r2SCAN gives MgPt6Ga8 [R-3, #148] a reflectivity for light of wavelength 450 nm of 51 %, a reflectivity for light of wavelength 550 nm of 46 %, a reflectivity for light of wavelength 633 nm of 43 % and a reflectivity for light of wavelength 650 nm of 42 %. r2SCAN predicts that NbPd14Au [P4/mmm] has a reflectivity for light of wavelength 450 nm of 62 %, a reflectivity for light of wavelength 550 nm of 68 %, a reflectivity for light of wavelength 633 nm of 69 % and a reflectivity for light of wavelength 650 nm of 69 %.